Simulation summary

compound & symmetry & system & method & remark & result \\
\hline
Mg15Hf16RuN32 & P-4m2 & - & r2SCANh & - & net magnetic moment μ 0.0 μB/atom \\
Ti5O6 & Cc & - & r2SCAN+U & - & shear modulus 89 GPa; modulus of elasticity 225 GPa \\
Al$_{3}$SbI$_{6}$ & P2$_{1}$ & Be$_{\mathrm{Al}}$ defect & the study of a defect (r2SCAN+rVV10, along one configuration coordinate) & - & acceptor-related photoluminescence bandwidth (room temperature) 0.49 eV; HR factor of the defect 36.9 \\
AlB2-type YB2 & P6/mmm & dilute Ti solute & r2SCAN & - & heat of solution of titanium on the yttrium sublattice -0.34 eV; enthalpy of solution of Ti substituting for Y at the solubility limit 1.19 eV; Ti_Y defect relaxation volume ΔV$_{rel}$ -10.7 Å3; Ti_Y–vacancy binding energy -0.29 eV \\
IrCuGe$_{2}$ & Pnnm & - & r2SCAN & - & density ρ 10.58 g/cc; energy above the convex hull of competing phases 46 meV atom⁻¹; cohesive energy 4.85 eV atom⁻¹; DOS(E$_{F}$) 0.34 per eV per atom \\
Sc$_{5}$N$_{4}$ & R$\bar{3}$m & - & r2SCAN+rVV10 & - & E$_{f}$ -2.0 eV atom⁻¹ \\
CoNi$_{2}$Cu$_{4}$ & I4/mmm & - & r2SCAN & - & incompressibility 183 GPa \\
NbV5C3 & C2/m & (111) surface & r2SCAN & - & work function Φ 4.2 eV \\
Tm$_{6}$Ni$_{16}$Zn$_{7}$ & Fm$\bar{3}$m & - & r2SCAN & 4f moments left out & net magnetic moment μ 0.0 μB/atom \\
SrSnTe$_{2}$ & P4/mmm & (110) face & r2SCAN & - & surface energy γ 0.2 J/m² \\
BaLa2Pt2B2ON2 & I4/mmm & - & a learned potential, on a structure that the potential relaxed and DFT didn't & - & volume of the MLFF-optimized structure without DFT optimization 15.51 Å3/atom; MLIP formation energy (MLIP-relaxed structure, no DFT relaxation) -1.475 eV atom⁻¹; ML-potential decomposition energy (negative if stable, structure relaxed by the potential and not by DFT) 100 meV atom⁻¹ \\
Ca$_{7}$Mn$_{8}$Si$_{17}$O$_{48}$ & P1 & (010) face & r2SCAN+U & - & surface energy γ 0.9 J/m² \\
MgSiTeO6 & P312 & - & r2SCAN & - & E$_{f}$ -2.1 eV atom⁻¹ \\
CoPdPt$_{2}$ & P4/mmm & (102) face & r2SCAN & - & surface energy γ 1.7 J/m² \\
BaScSi & P4/nmm & - & r2SCAN+rVV10 & - & E$_{f}$ -0.6 eV atom⁻¹ \\
CaNi4Ga6 & P-6m2 & - & r2SCAN & - & density ρ 7.14 g/cc; energy above the convex hull of competing phases 70 meV atom⁻¹; cohesive energy 3.83 eV atom⁻¹; DOS(E$_{F}$) 0.34 per eV per atom \\